PET-OMat-S (machine-learned potential) predicts that trigonal SrCrF₆ (space group P312) has a lowest zone-centre optic mode frequency (negative when imaginary) of 50.26 cm^-1.
DFT (PBEsol) gives tetragonal MgIr₂Ga (space group P4/mmm) (under biaxial strain of -0.75% in the (100) plane) (remark: without LO-TO splitting) an ω_max(Γ) of 369 cm^-1.
HSE06 hybrid DFT predicts that monoclinic CsSnF₂Br (space group Cm) has a calculated band gap of 3.8 eV.
rMS-RPBEl gives Sr5Te3SSe (space group Cm) a volume of 36 Å3/atom.
SG4 gives orthorhombic Pb₄Ir₂Pt₂C₃N (space group Fmmm) a volume of 18 Å3/atom.
DFT (PBEsol) predicts that tetragonal LaNiZn (space group P4/nmm) has a volume of 19 Å3/atom.
DFT (PBEsol) predicts that tetragonal ordered Sc₀.₂In₀.₈N (space group I4/m) (remark: doubtful) has a mean clamped-ion dielectric constant of 9.905 and a directionally averaged long-wavelength refractive index of 3.147.
DFT (PBEsol) predicts that orthorhombic Hf₂N₂S (space group Immm) has a Θ_D (elastic) of 375.0 K.
r2SCAN meta-GGA gives hexagonal SrPt₂Hg₃ (space group P6/mmm) (shear strain of +3.38% between the [0001] and [11-20] directions) a density of electronic states g(E) within roughly 0.2 eV on either side of the Fermi level of 0.382 states/eV per atom, a strain energy E_s of 2.738 meV/atom and a shear stress σ_s of 1.102 GPa.
HSE06 hybrid DFT gives Zn3HfTi2N6 (space group C2/m) a mean Zn-site bond distance (CN = 6) of 2.238 Å.
PET-MAD-S 1.6 (machine-learned potential) predicts that tetragonal CaSnN₂ (space group P4/nmm) (remark: doubtful: the cell is unstable against strain in DFT) has a second-order elastic constant C11 of 106.5 GPa, a second-order elastic constant C12 of 174.5 GPa, a second-order elastic constant C13 of 64.27 GPa, a second-order elastic constant C33 of 229.4 GPa and a second-order elastic constant C44 of 47.71 GPa.
DFT (PBEsol) gives rhombohedral In₆TeS₁₂ (space group R-3) (remark: doubtful) a density of electronic states g(E) within roughly 0.4 eV on either side of the Fermi level of 0.114 states/eV per atom.